First-principles data

Within LAK on r2SCAN geometries, the metal atom (of those within 4 Å) whose 1s level changes most at interstitial H (charge +1) in amorphous phase of In-Ga-Zn-O with 1:1:4 cation stoichiometry (remark: such values missed their lab check; a learned potential made the glass; some sites include a lasting rearrangement of the glass) is found to have a magnitude of the ⁶⁷Zn quadrupole coupling constant C_Q, averaged over 14 sites where the metal is Zn of 24.8 MHz, an unsigned ⁶⁷Zn QCC (C_Q), min. over 14 Zn sites of 7.3 MHz, a greatest magnitude of C_Q = e²qQ/h for ⁶⁷Zn among 14 sites where the species is Zn of 57.8 MHz, a SD (1σ) of abs(C_Q) for ⁶⁷Zn over 14 Zn sites of 14.3 MHz, an average absolute value of e²qQ/h (C_Q) for ⁷¹Ga at 4 such sites occupied by gallium of 15.0 MHz and a lowest absolute value of e²qQ/h (C_Q) for ⁷¹Ga among 4 such sites occupied by gallium of 7.7 MHz.
Within LAK on r2SCAN geometries, the metal atom (of those within 4 Å) whose 1s level changes most at interstitial H (charge +1) in amorphous gallium zinc oxide with an atomic Ga:Zn ratio of 2:1 (remark: such values missed their lab check; a learned potential made the glass; some sites include a lasting rearrangement of the glass) is found to have a magnitude of the ⁶⁷Zn quadrupole coupling constant C_Q, averaged over 13 sites where the metal is Zn of 26.5 MHz, an unsigned ⁶⁷Zn QCC (C_Q), min. over 13 Zn sites of 10.9 MHz, a greatest magnitude of C_Q = e²qQ/h for ⁶⁷Zn among 13 sites where the species is Zn of 43.6 MHz, a SD (1σ) of abs(C_Q) for ⁶⁷Zn over 13 Zn sites of 8.9 MHz, an average absolute value of e²qQ/h (C_Q) for ⁷¹Ga at 19 such sites occupied by gallium of 18.8 MHz and a lowest absolute value of e²qQ/h (C_Q) for ⁷¹Ga among 19 such sites occupied by gallium of 6.6 MHz.
Within DFT-r2SCAN, a metal with a share of the trapped electrons at interstitial H (charge -1; with two electrons trapped on metals) in amorphous indium zinc oxide with an atomic In:Zn ratio of 1:3 (remark: such values missed their lab check; a learned potential made the glass; most sites may ionize in a larger cell; some sites include a lasting rearrangement of the glass; most sites are probably less stable than at charge +1) is found to have a magnitude of the ⁶⁷Zn quadrupole coupling constant C_Q, averaged over 20 sites where the metal is Zn of 22.4 MHz, an unsigned ⁶⁷Zn QCC (C_Q), min. over 20 Zn sites of 10.1 MHz, a greatest magnitude of C_Q = e²qQ/h for ⁶⁷Zn among 20 sites where the species is Zn of 43.1 MHz and a SD (1σ) of abs(C_Q) for ⁶⁷Zn over 20 Zn sites of 8.7 MHz.
A metal with a share of the trapped electrons at an O vacancy holding one H (charge -1; with two electrons trapped on metals) in amorphous indium zinc oxide with an atomic In:Zn ratio of 2:1 was studied in HSE06 on r2SCAN geometries (remark: such values missed their lab check; a learned potential made the glass; most sites may ionize in a larger cell; some sites aren't minima in HSE06; some sites include a lasting rearrangement of the glass; most sites are probably less stable than at charge +1), where its magnitude of the ⁶⁷Zn quadrupole coupling constant C_Q, averaged over 5 sites where the metal is Zn equals 20.9 MHz, its unsigned ⁶⁷Zn QCC (C_Q), min. over 5 Zn sites equals 10.3 MHz, its greatest magnitude of C_Q = e²qQ/h for ⁶⁷Zn among 5 sites where the species is Zn equals 30.4 MHz and its SD (1σ) of abs(C_Q) for ⁶⁷Zn over 5 Zn sites equals 8.7 MHz.
The metal atom (of those within 4 Å) whose 1s level changes most at an O vacancy (charge +2) in melt-quenched amorphous InGaZnO4 (quench rate 270 K/ps) was studied in LAK on r2SCAN geometries (remark: such values missed their lab check; a learned potential made the glass; some sites include a lasting rearrangement of the glass), where its magnitude of the ⁶⁷Zn quadrupole coupling constant C_Q, averaged over 12 sites where the metal is Zn equals 39.2 MHz, its unsigned ⁶⁷Zn QCC (C_Q), min. over 12 Zn sites equals 15.3 MHz, its greatest magnitude of C_Q = e²qQ/h for ⁶⁷Zn among 12 sites where the species is Zn equals 60.7 MHz, its SD (1σ) of abs(C_Q) for ⁶⁷Zn over 12 Zn sites equals 14.3 MHz and its site-averaged ⁶⁷Zn quadrupolar coupling magnitude abs(C_Q) over 7 sites bonded to 4 O equals 30.0 MHz.
Within HSE06 on r2SCAN geometries, the metal atom (of those within 4 Å) whose 1s level changes most at an O vacancy (charge +2) in amorphous phase of In-Ga-Zn-O with 2:3:1 cation stoichiometry (remark: such values missed their lab check; a learned potential made the glass; some sites include a lasting rearrangement of the glass) is found to have a magnitude of the ⁶⁷Zn quadrupole coupling constant C_Q, averaged over 4 sites where the metal is Zn of 23.5 MHz, an unsigned ⁶⁷Zn QCC (C_Q), min. over 4 Zn sites of 18.1 MHz, a greatest magnitude of C_Q = e²qQ/h for ⁶⁷Zn among 4 sites where the species is Zn of 27.2 MHz, a SD (1σ) of abs(C_Q) for ⁶⁷Zn over 4 Zn sites of 4.1 MHz, an average absolute value of e²qQ/h (C_Q) for ⁷¹Ga at 18 such sites occupied by gallium of 25.1 MHz and a lowest absolute value of e²qQ/h (C_Q) for ⁷¹Ga among 18 such sites occupied by gallium of 6.3 MHz.
The nearest metal to an H on metal at interstitial H (charge -1) in amorphous indium zinc oxide with an atomic In:Zn ratio of 1:2 was studied in HSE06 on r2SCAN geometries (remark: such values missed their lab check; a learned potential made the glass; some sites may ionize in a larger cell; some sites aren't minima in HSE06; some sites include a lasting rearrangement of the glass; most sites probably have a lower form), where its magnitude of the ⁶⁷Zn quadrupole coupling constant C_Q, averaged over 24 sites where the metal is Zn equals 19.4 MHz, its unsigned ⁶⁷Zn QCC (C_Q), min. over 24 Zn sites equals 8.5 MHz, its greatest magnitude of C_Q = e²qQ/h for ⁶⁷Zn among 24 sites where the species is Zn equals 33.2 MHz, its SD (1σ) of abs(C_Q) for ⁶⁷Zn over 24 Zn sites equals 6.9 MHz, its size of the quadrupole coupling C_Q of ⁶⁷Zn, mean over the 15 sites where it's bonded to 3 O and 1 H equals 21.1 MHz and its size of the quadrupole coupling C_Q of ⁶⁷Zn, mean over the 9 sites where it's bonded to 4 O and 1 H equals 16.6 MHz.